Computed values

r2SCAN gives an O atom (bonded to 1 In, 1 Ga and 1 Zn; 3.67 Å from the defect) at an O vacancy (charge +2; the missing O was bonded to 2 In, 1 Ga and 1 Zn; nearest metals Ga at 2.2 Å, Zn at 2.4 Å, In at 2.4 Å, In at 3.0 Å and Zn at 3.4 Å) in amorphous InGaZnO4 (remark: not checked against measurements; a learned potential made the glass; without the cell's charged background, about 0.2 eV higher per unit of positive charge; with the core hole its sign may differ) an initial-state O 1s binding-energy shift (relative to its element's mean in the defect-free film) of -0.58 eV and an initial-state O 1s binding-energy shift (relative to the same atom without the defect) of -0.01 eV.